Computed values

We ran r²SCAN on Hf$_{2}$GaAl intermetallic in Amm2 and found that its elastic shear modulus is 75.2 GPa, its Young's modulus (Y) is 189 GPa, its Poisson ratio (ν) is 0.25, its calculated density is 10.2 g/cm^3, its bulk modulus is 127 GPa and its universal anisotropic index is 1.4.
When Rh5Ga2Ge in Pbam is calculated with r²SCAN, the average partial charge on rhodium by Bader partitioning is -0.39 e, the average partial charge on gallium by Bader partitioning is 0.70 e and the average partial charge on germanium by Bader partitioning is 0.53 e.